monoclinic ZrO2 [P21/c, monoclinic], Y-vacancy pair (Y_Zr–V_O), S = 1/2 center of charge 0 and roughly C1 symmetry, on the O site coordinated by 3 Zr at 2.09 Å on average / HSE06 / combined contribution of all oxygen atoms to the net spin magnetisation 0.30 electrons / combined contribution of all yttrium atoms to the net spin magnetisation 0.14 electrons / combined contribution of all zirconium atoms to the net spin magnetisation 0.56 electrons